First-principles data

Q: What does RPBE give for C substituting for Si at the Σ3 (112)[1-10] symmetric tilt grain boundary in fluorite CoSi2 (one solute atom per 1.04 nm²) (remark: not checked against measurements)?
A: The segregation energy at the most stable site, relative to a substitutional site in bulk CoSi2 (negative = favorable segregation) is -0.68 eV.